Simulation summary

| Compound | Symmetry | Method | Mean atomic volume [Å³/atom] |
|---|---|---|---|
| Y12AlSn3 | P4/mmm | r2SCAN | 28.0 |